DFT (r2SCAN) predicts that antiperovskite SnSr3O has a lowest optical phonon at the zone centre (negative if imaginary) of 85.20 cm⁻¹.
hybrid DFT (HSE06) predicts that Ag3WO3F3 (space group R3) has a lowest optical phonon at the zone centre (negative if imaginary) of 30.39 cm⁻¹.
DFT (r2SCAN) predicts that Hf5Hg intermetallic (space group P4/mmm, no. 123) has a lowest optical phonon at the zone centre (negative if imaginary) of 54.82 cm⁻¹.
PET-OMat-S (machine-learned potential) predicts that Y2PdAg intermetallic (space group Amm2, no. 38) has a lowest optical phonon at the zone centre (negative if imaginary) of 86.69 cm⁻¹.
optB86b-vdW gives HfPt2S4Se2 (space group P-3m1) a lowest optical phonon at the zone centre (negative if imaginary) of 24.20 cm⁻¹.
DFT (PBEsol) predicts that Sc2SbBi (space group P6_3/mmc, no. 194) (at 2 GPa) has a lowest optical phonon at the zone centre (negative if imaginary) of 60.67 cm⁻¹.
HISS gives YCoAl2 intermetallic (space group Cmcm, no. 63) ([100] axis strained uniaxially by +1.5%) a lowest optical phonon at the zone centre (negative if imaginary) of 116.5 cm⁻¹.
DFT (r2SCAN) gives wurtzite MgSe ((11-20) in-plane biaxial strain of +1.2%) a lowest optical phonon at the zone centre (negative if imaginary) of 60.23 cm⁻¹, a mean lattice thermal conductivity at 300 K of 25.62 W/(m K), a lattice thermal conductivity across the c axis at 300 K of 24.68 W/(m K), a lattice thermal conductivity along the c axis at 300 K of 27.50 W/(m K) and a mean lattice thermal conductivity at 300 K with a single isotope of each element of 28.50 W/(m K).
DFT (PBEsol) gives Zr8Pt2AgAu intermetallic (space group I4/mmm, no. 139) a lowest optical phonon at the zone centre (negative if imaginary) of 41.72 cm⁻¹.
SevenNet-0 (machine-learned potential) gives Zr2AlC (space group R3m) (on the lattice of Ti2AlC) a lowest optical phonon at the zone centre (negative if imaginary) of 157.5 cm⁻¹.
rVV10 predicts that Sn3GeO4 (space group Pm, no. 6) has a lowest optical phonon at the zone centre (negative if imaginary) of 23.52 cm⁻¹.
hybrid DFT (HSE06) predicts that Au2BaSiSe2Te2 (space group C2, no. 5) (in the unit cell of BaAg2SiSe2Te2) has a lowest optical phonon at the zone centre (negative if imaginary) of 24.33 cm⁻¹.
DFT (r2SCAN) gives the hafnium indium nitride HfIn3N4 (space group Pm-3m, no. 221) ((110) in-plane biaxial strain of +1.6%) (remark: doubtful) a lowest optical phonon at the zone centre (negative if imaginary) of 50.49 cm⁻¹.
r²SCAN+D3(BJ) predicts that the scandium gallium aluminum nitride Sc2Ga2AlN5 (space group R3m, no. 160) has a lowest optical phonon at the zone centre (negative if imaginary) of 100.2 cm⁻¹, a mean electronic relative permittivity of 7.432, a long-wavelength refractive index (mean over directions) of 2.726 and a birefringence (extraordinary less ordinary index) of -0.050.
PET-OMAD-S (machine-learned potential) gives Zn3Cd2S3Te2 (space group R3m, no. 160) a lowest optical phonon at the zone centre (negative if imaginary) of 25.90 cm⁻¹, a mean lattice thermal conductivity at 300 K of 2.610 W/(m K), a lattice thermal conductivity across the c axis at 300 K of 3.170 W/(m K), a lattice thermal conductivity along the c axis at 300 K of 1.489 W/(m K) and a mean lattice thermal conductivity at 300 K with a single isotope of each element of 2.652 W/(m K).
hybrid DFT (HSE06) gives the zinc telluride ZnTe (space group P6_3mc, no. 186) (at 4 GPa) a lowest optical phonon at the zone centre (negative if imaginary) of 25.55 cm⁻¹.
DFT (r2SCAN) predicts that NaLi2AcP2 (space group P-3m1) (-4.5% biaxial strain in the (0001) plane, other dimensions held) has a lowest optical phonon at the zone centre (negative if imaginary) of 112.1 cm⁻¹, a mean electronic relative permittivity of 8.861 and a long-wavelength refractive index (mean over directions) of 2.977.
SevenNet-l3i5 (machine-learned potential) predicts that Sc2Ru3Ir intermetallic (space group R-3m, no. 166) (in the unit cell of Sc2Fe3Ir) has a lowest optical phonon at the zone centre (negative if imaginary) of 58.00 cm⁻¹.
MACE-MPA-0 (machine-learned potential) predicts that MgYPt2Al2 intermetallic (space group P-3m1, no. 164) has a lowest optical phonon at the zone centre (negative if imaginary) of 64.21 cm⁻¹.
r²SCAN+D3(BJ) predicts that the magnesium cadmium zinc oxide Mg2CdZnO4 (space group I-42m, no. 121) has a lowest optical phonon at the zone centre (negative if imaginary) of 130.4 cm⁻¹, a mean electronic relative permittivity of 3.675 and a long-wavelength refractive index (mean over directions) of 1.917.
DFT (r2SCAN) gives HfGeO4 (space group Pmmm) a lowest optical phonon at the zone centre (negative if imaginary) of 58.26 cm⁻¹.
rVV10 gives Hf3Pt2SSe9 (space group P3m1) (+1% uniaxial strain along [1-100]) a lowest optical phonon at the zone centre (negative if imaginary) of 12.76 cm⁻¹.
MACE-MPA-0 (machine-learned potential) gives pyrochlore In2Ge2O7 a lowest optical phonon at the zone centre (negative if imaginary) of 29.91 cm⁻¹.
PET-OMat-S (machine-learned potential) gives the lanthanum scandium sulfide LaScS2 (space group R3m, no. 160) a lowest optical phonon at the zone centre (negative if imaginary) of 132.5 cm⁻¹.
DFT (PBEsol) predicts that the platinum sulfide PtS (space group P4_2/m, no. 84) ([110] axis strained uniaxially by -3%) has a lowest optical phonon at the zone centre (negative if imaginary) of 70.88 cm⁻¹.
DFT (PBEsol) gives SrO3 (space group Aea2) a lowest optical phonon at the zone centre (negative if imaginary) of 58.23 cm⁻¹, a mean electronic relative permittivity of 3.103 and a long-wavelength refractive index (mean over directions) of 1.762.
PET-OMAD-S (machine-learned potential) gives Sn2Be2PAs3 (space group C2, no. 5) a lowest optical phonon at the zone centre (negative if imaginary) of 81.46 cm⁻¹.
PET-MAD-S 1.6 (machine-learned potential) gives HfRh4Zn2Al intermetallic (space group P4/mmm, no. 123) a lowest optical phonon at the zone centre (negative if imaginary) of 115.3 cm⁻¹.
DFT (PBEsol) predicts that Mo2NbC2N (space group Amm2, no. 38) has a lowest optical phonon at the zone centre (negative if imaginary) of 255.9 cm⁻¹.
DFT (PBEsol) gives Zn3CdS3Te (space group Cm, no. 8) ([100] axis strained uniaxially by -1.5%) a lowest optical phonon at the zone centre (negative if imaginary) of 24.35 cm⁻¹.
PBEsol+D3(BJ) predicts that BiNO2F6 (space group Cmmm) (at 1.5 GPa) has a lowest optical phonon at the zone centre (negative if imaginary) of -70.27 cm⁻¹.
DFT (PBEsol) predicts that the lithium yttrium rhodium arsenide LiYRhAs (space group F-43m, no. 216) has a lowest optical phonon at the zone centre (negative if imaginary) of 134.2 cm⁻¹.